Simulation summary

HSE06 predicts that Te substituting for S (site 2 of 3) in Cu2MnSiS4 (space group Pmn21) (1 in 16) has a substitution energy of 1.37 eV.
vdW-DF2 predicts that N-site Se (Se(N)) in zinc-blende InN (1/16 substitution) (remark: doubtful) has a substitution energy of -0.30 eV.
PBEsol predicts that S-site B (B(S)) (6-fold site) in Nb₃S₄ (space group No. 176) (1/16 substitution) has a substitution energy of 2.15 eV.
r²SCAN predicts that Te substituting for Sb (site 2 of 2) in GaAl3P2Sb2 (space group Cm) (1 in 12) (remark: doubtful) has a substitution energy of 0.21 eV.